Computed values

Task: estimate the PBEsol result for WVS3Se in P3m1, #156 (under biaxial strain of +1% in the (0001) plane).
Answer: electronic density of states near the Fermi level (within about 0.2 eV) 0.338 states/eV per atom, spin polarization around the Fermi energy -53.45 % and largest single-site spin moment (m_max) 0.918 μ_B